Computed values

Calculations on Zr substituting for V in C15 TaV2 [Fd-3m] (1 in 16) with WC yield an average DOS within approximately ±0.4 eV of the Fermi level of 1.213 states/eV per atom.